1. low-density a-InGaZnO$_4$ (5.53 g/cm³) with interstitial O, at a site where it rests at charge 0 as a peroxide ion, with O bonded to Zn at 1.89 Å, In at 2.10 Å, and O bonded to Ga at 1.88 Å, Zn at 2.13 Å, Fermi level at the conduction band minimum, against ½O2: HSE06 (remark: a learned potential made the glass; not checked against measurements, and a related check on crystals missed; a single hole may be bound too weakly; one site in one model) formation energy of the defect in the -1 charge state 0.21 eV
2. Co (space group P6$_3$/mmc), cleavage along a (0001) plane doped with Hf at Co sites, 4.78 Hf atoms/nm² (1 per 4 primitive surface cells), charge-neutral supercell, cleaved between atomic layers 1.98 Å apart: r²SCAN on rescaled PBEsol geometries (remark: the same calculation in PBEsol missed its lab check) segregation energy per Hf atom from the bulk to the relaxed fracture surface (negative for an embrittler) -0.71 eV, relative change in relaxed cleavage energy compared with the pristine crystal -12.4 %
3. α-cristobalite SiO2(101) with 4.9 single silanols per nm², reaction Ga-O-H* + SiH(NMe2)3 → Ga-O-SiH(NMe2)2* + HNMe2 (next cycle's ligand exchange; following O-H* + GaMe3 → O-GaMe2* + CH4 and then O-GaMe2* + H2O → O-GaMe(OH)* + CH4 and then O-GaMe(OH)* + H2O → O-Ga(OH)2* + CH4; the grafted Ga is bonded to one O and one OH of the surface), 1.63 nm² cell: HSE06-D3(BJ)//r²SCAN+rVV10 (remark: not checked against measurements; the by-product is still bonded; the starting surface has a lower form) relative energy of the adsorbed product state before desorption (separated reactants = 0) -0.91 eV
4. the gas-phase ligand exchange SiH(N(CH3)2)3 + Si2H6 → SiH2(N(CH3)2)2 + CH3N(CH3)SiH2SiH3: ωB97X-D3(BJ) activation entropy at 298 K and 1 bar relative to the separated reactants on the singlet surface -194.6 J/(mol K), ZPE correction to the singlet barrier height measured from the isolated reactants 13.3 kJ/mol
5. hexagonal La$_2$O$_3$, C-on-O substitution (CO), total spin moment of 1 μB in the +5 charge state and 0 μB in the +4 charge state, with a metastable structure in the +4 charge state: HSE06 (remark: one charge is never the lowest (negative U); an unsure charge correction; such energies were too low in their lab check) vertical PL energy, conduction band electron captured by the defect at q = +5 1.29 eV, E$_{opt}$ (vertical), electron photoionization to the conduction band from charge +4 4.41 eV
6. Mn segregant at the coincidence interface between Mo(110) and β-Si$_3$N$_4$(0001), one impurity atom per 1.05 nm², near-coincidence match of 15:2 surface cells, in-plane rotation 19.5°, misfit accommodated by straining Si$_3$N$_4$ 3.6% and 1.5%: RPBE (remark: the same calculation in r2SCAN missed its lab check; an idealized interface, with no sites tried inside the Si3N4; the fracture surfaces are metastable; the parted face has a broken bond, near which the guest sits; includes a transfer of charge that parted faces wouldn't have) Rice-Wang embrittlement energy per solute atom, signed negative for embrittlers and positive for cohesion enhancers, solute ending up on the Si$_3$N$_4$ fracture surface -1.34 eV
7. amorphous InGaO_x (In/Ga = 1/2), O atom (bonded to 1 In and 2 Ga at 1.84 to 2.14 Å), defect-free, melt-quenched sample 3: HSE06 on r²SCAN geometries (remark: such values missed their lab check; a learned potential made the glass) nuclear quadrupole coupling constant C_Q of ¹⁷O 5.81 MHz
8. an extra Zn atom in amorphous ZrSiO4, charge +2, mean over cells' lowest sites: r2SCAN (remark: a learned potential made the glass) net Bader charge of Zn 1.37 e, total magnetic moment 0.0 Bohr magnetons
9. monoclinic ZrO$_2$ (space group P2$_1$/c), Y-on-Zr substitution paired with a vacant O site (YZr–VO), charge 0, spin 1/2, on the O site with 3 Zr at a mean 2.09 Å, about C1 symmetry, nucleus: O with 3 Zr at 2.05 to 2.20 Å, 3.77 Å from the atom with the most spin: r²SCAN on HSE06 geometries (remark: in a test radical the isotropic part was over 25% off the all-electron value) ¹⁷O A$_{iso}$ -6.59 MHz, anisotropic part b of the ¹⁷O hyperfine interaction (A∥ = a$_{iso}$ + 2b) -1.70 MHz
10. perovskite KTaO3 with 2 Nb for Ta in 8 formula units, one quasi-random cell, stress-free, space group P4mm, pseudocubic axes a ≤ b ≤ c: LDA (remark: not checked against measurements; functionals disagree on how polar it is; includes local shifts around the defects) average polar shift of Ta in the a direction 0.000 Å, average polar displacement of Ta along b 0.000 Å, c component of the average Ta polar displacement 0.017 Å
11. β-SiC, Cl-on-C substitution (ClC), total magnetic moment 1 μB for q = +2 and 0 μB for q = +1: DD-r²SCAN double donor level (+2/+1) above E$_v$ 1.99 eV, double donor level (+2/+1) below E$_c$ 0.61 eV
12. Cu(CH3NC(CH2)NCH3) adsorbed on Al/Cu-terminated θ-CuAl2(101): RPBE//rev-vdW-DF2 (remark: the same calculation in rev-vdW-DF2 missed its lab check) ΔE$_{form}$ (ref. Cu(s), CH$_4$(g), NH$_3$(g), H$_2$(g)) 5.63 eV
13. gaseous CrOCl2, name: dichlorooxochromium: binary-encounter-Bethe (BEB) theory on G0W0 levels//ωB97X-D3(BJ) (remark: not checked against measurements) maximum of the total ionization cross section σ$_{ion}$(E) for electron collisions 11.2 Å², electron kinetic energy at the ionisation cross-section peak (E$_{peak}$) 80 eV
14. diffusion of the pair of substitutional Ge and a vacancy on Ni sites along the Σ5 (310)[001] symmetric tilt grain boundary in CsCl-type NiAl: r2SCAN (remark: not checked against measurements; a path might leave an antisite behind; a lower path may exist) migration barrier along [1$\bar{3}$0] 4.11 eV, minimum migration barrier over directions, relative to the bulk value -1.70 eV, migration barrier in the easiest direction minus the bulk's, plus the segregation energy -3.64 eV
15. pristine tungsten (110) substrate, C atom (bonded to H, 2 C and Ru, and to W of the surface) of intact adsorbed Ru(EtCp)2, coverage 0.88 × 10¹⁴ cm⁻²: r²SCAN ΔSCF on r²SCAN+rVV10 geometries (remark: its lab check passed, but had no case like this; partly dissociated, with a bond stretched by over 18%) binding energy of the C 1s photoemission line (zero at the Fermi level, calibrated using one measured line) 284.17 eV
16. monoclinic HfO$_2$, Al-on-Hf substitution paired with a vacant O site (AlHf–VO), O site surrounded by 3 Hf atoms averaging 2.08 Å away, m$_{tot}$(q = 0) = 1 μB, m$_{tot}$(q = -1) = 0 μB, q = -1 not in its ground-state configuration: DD-r²SCAN acceptor ionization energy (0/-1) 5.40 eV, acceptor level (0/-1) below E$_c$ 1.18 eV
17. paraguanajuatite (Bi$_2$Se$_3$), Er-on-Bi substitution (ErBi), chemical potentials referenced to the elemental phases: r²SCAN+rVV10 with HSE06 band edges (remark: the guest's 4f shell is frozen; not checked against measurements) defect formation energy E^f for a mid-gap Fermi level -4.09 eV, favoured charge state with the Fermi energy at the middle of the band gap 0.00 e
18. β-Ga2O3 (space group C2/m), vacancy of O next to a vacancy of O, charge +1, spin 1/2, on the O site with 3 Ga at a mean 1.91 Å and the O site with 3 Ga at a mean 1.87 Å, about C1 symmetry, nucleus: Ga with 5 O at 1.90 to 2.03 Å, 3.42 Å from the atom with the most spin: HSE06 (remark: this charge is never the stable one; the isotropic part lacks core polarization) A$_{iso}$(⁶⁹Ga) 46.2 MHz, Ga-69 dipolar hyperfine constant A$_{dip}$ (A∥ = A$_{iso}$ + 2A_dip) 4.83 MHz
19. aqueous cleavage of the Ti-N bond of Ti(OOH)(OH)2-NHTi(OH)3 (a cluster model of titanium nitride in peroxide) by HF2⁻, extra explicit waters: 3, etchant: 1 M, path: new group binds to the metal first: ωB97M-V/SMD//B3LYP-D4 (remark: this method missed its lab check; a structure keeps a stray imaginary mode; rough, as its top isn't a saddle; the metal has fewer neighbors than in many solids, so may react far more easily than its film; the metal may hold too few waters; ωB97M-V's barriers on metals are below measured ones; forms with a further bridge, which can be much lower, were left out) gas-phase electronic contribution to ΔG‡ at 25 °C -3.6 kJ/mol, ΔZPE term of the free-energy barrier ΔG‡ at 25 °C -9.1 kJ/mol, thermal enthalpy term ΔH‡_therm of the Gibbs energy of activation at 25 °C -1.2 kJ/mol, −TΔS‡ at 25 °C 2.0 kJ/mol
20. amorphous InGaO_x (In/Ga = 1/5), O atom (bonded to 1 In and 2 Ga at 1.83 to 2.14 Å) (the higher in coupling of 2 such), defect-free, melt-quenched sample 5: r2SCAN (remark: such values missed their lab check; a learned potential made the glass) nuclear quadrupole coupling constant C_Q of ¹⁷O 5.30 MHz, electric field gradient asymmetry parameter 0.40
21. zircon-type ZrSiO$_4$, Mo-on-Zr substitution (MoZr): r²SCAN with HSE06 band edges (remark: less sure for a partly filled d or f shell; the host's gap may be too narrow) double donor level (+2/+1) above E$_v$ 1.97 eV, double donor level (+2/+1) below E$_c$ 4.48 eV, donor level (+1/0) above E$_v$ 3.14 eV, donor ionization energy (+1/0) 3.31 eV, acceptor ionization energy (0/-1) 4.38 eV, acceptor level (0/-1) below E$_c$ 2.06 eV
22. MoN (space group Pnma), sulfur trapped by the molybdenum vacancy: r²SCAN+rVV10 on rescaled r²SCAN geometries (remark: not checked against measurements; the small cell strains the interstitial, raising its energy) log₁₀(N$_{vac}$/N$_{host}$) for a trapped S fraction of 0.5 at T = 100 °C -20.2, log₁₀(N$_{vac}$/N$_{host}$) for a trapped S fraction of 0.5 at T = 400 °C -11.2, log₁₀(N$_{vac}$/N$_{host}$) for a trapped S fraction of 0.5 at T = 800 °C -7.0
23. Er-doped polar orthorhombic Hf$_{0.5}$Zr$_{0.5}$O$_2$ (Pca2₁) with Er on 6.25% of cation sites and charge-compensating vacancies on 1.56% of O sites, (001)-oriented film at 0% epitaxial strain, biaxial, one Hf$_{15}$Zr$_{15}$Er$_2$O$_{63}$ special quasirandom structure, uniform switching through the Pbcm phase, oxygen ions passing through the cation planes: HSE06 on r²SCAN+rVV10 geometries (remark: 4f levels left out) calculated bandgap energy (at the transition state) 4.8 eV
24. amorphous SiOCN (hydrogen content 11 at.%, cell composition Si$_{40}$O$_{40}$N$_{18}$C$_{10}$H$_{14}$), reaction Si-C + HCl → Si-Cl + H-C of one molecule with one Si-C bond, for one 1.98 Å Si–C bond selected for low transition-state energy, attacked Si coordinated by 3 O and 1 C, leaving C by 2 H and 2 Si, at 101°, 102° and 140° to the breaking bond: transition-state theory on r²SCAN+rVV10 (remark: not checked against measurements; the glass is a bond-switching model; includes a lasting rearrangement of the glass; a higher saddle may lie on the way; no tunnelling or back reaction) log₁₀ k$_{eff}$ (effective rate per bond in s⁻¹, equilibrium with 1 bar gas, 400 °C) 0.1, log₁₀ k$_{eff}$ (effective rate per bond in s⁻¹, equilibrium with 1 bar gas, 900 °C) 2.9
25. the gas-phase protolysis Ru(Me-amd)2(CO)2 + (CH3)3CNH2 → Ru((CH3)3CNH)(Me-amd)(CO)2 + HMe-amd, HMe-amd: N,N'-dimethylacetamidine, Me-amd: N,N'-dimethylacetamidinate: PW6B95-D3(BJ)//ωB97X-D3(BJ) (remark: the same calculation in ωB97M-V missed its lab check on activation energies; the saddle lies below the separated products) singlet TS enthalpy relative to isolated reactants (T = 298 K) -16.5 kJ/mol
26. decomposition of SiCl$_4$* to SiCl$_3$* + Cl* over silicon-terminated Mo$_3$Si(110) with preadsorbed carbon (8.9 atoms/nm²), lateral cell area: 1.35 nm²: harmonic transition-state theory on RPBE//rev-vdW-DF2 (remark: the surface itself rearranges; may include a further rebuilding of the surface; a lower path may have been missed) base-10 logarithm of the reaction probability per incident gas molecule at 300 °C, if not blocked by the layer -13.7
27. decomposition of SiH$_4$* to SiH$_3$* + H* over silicon-terminated TaSi$_2$(10$\bar{1}$2) with preadsorbed iodine (6.5 atoms/nm²), lateral cell area: 1.53 nm²: optB88-vdW//rev-vdW-DF2 (remark: the same calculation in rev-vdW-DF2 missed its lab check on clean surfaces' barriers; the surface itself rearranges; the layer rearranges into a higher form than its reference, and a lower one may exist; an adsorbed state may be short-lived; the barrier may be far too high, as the path may not begin at the reactant's lowest pose; the search may have missed a lower arrangement of the layer; getting through the layer probably has a higher barrier) reverse barrier referenced to the products adsorbed separately 0.34 eV
28. gaseous LaCl2(OSiMe3), name: dichloro(trimethylsiloxo)lanthanum: CCSD(T)//ωB97X-D3(BJ) (remark: not checked against measurements) vertical ionisation energy (VIE) 10.22 eV, IP_ad 9.06 eV, EA_vert 1.10 eV, adiabatic electron affinity 1.22 eV, anion vertical electron detachment energy (VEDE) 1.39 eV
29. ScAl (space group Pm$\bar{3}$m), free-standing (111) slab, 0.49 nm thick,, atomic layers: 5, termination: Al on both faces: RPBE on rescaled r²SCAN geometries (remark: not checked against measurements; partly reconstructed from the ideal cut) excess energy with respect to bulk at 0 K with metallic aluminum as the reference for surplus atoms 0.708 eV atom⁻¹, E$_{excess}$/A$_{nominal}$ at 0 K (surplus atoms vs. metallic Al) 1.41 J/m^2
30. amorphous multicomponent oxide with In, Ga and Zn cations in a mole ratio of 3:2:1, O atom (bonded to 3 In and 1 Zn; 2.79 Å from the defect) at an O vacancy (charge 0; the missing O was bonded to 1 Ga and 3 Zn; nearest metals Zn at 1.6 Å, Ga at 1.7 Å, Zn at 2.3 Å, Zn at 2.5 Å and In at 3.2 Å): LAK on r²SCAN geometries (remark: such values missed their lab check; a learned potential made the glass) nuclear quadrupole coupling constant C_Q of ¹⁷O -2.57 MHz
31. amorphous Hf0.5Zr0.5O2 on amorphous SiO2, Zr atom (bonded to 5 O at 2.01 to 2.33 Å and 1 Hf at 3.63 Å; 1.9 Å from the defect's centre; 3.7 Å into the amorphous Hf0.5Zr0.5O2 from the interface) at an O vacancy (charge 0; 2.7 Å into the amorphous Hf0.5Zr0.5O2 from the interface) in a stack: HSE06 ΔSCF (remark: atoms' shifts narrowly missed their lab check; one small model of the interface) defect-induced shift in the Zr 3d binding energy of the same atom -1.30 eV
32. gaseous BOF2, name: difluorooxoboron: binary-encounter-Bethe (BEB) theory on G0W0 levels//ωB97X-D3(BJ) (remark: not checked against measurements) total electron ionization cross section at 15 eV 0.0172 Å², total electron ionization cross section at 20 eV 0.532 Å², total electron ionization cross section at 30 eV 2.08 Å², total electron ionization cross section at 50 eV 3.86 Å², total electron ionization cross section at 70 eV 4.63 Å², total electron ionization cross section at 100 eV 5.00 Å²